| crystal | symmetry | functional | formation energy per atom [eV atom⁻¹] |
|---|---|---|---|
| ScNi<sub>6</sub>Si<sub>4</sub> | No. 187 | r2SCAN | -0.67 |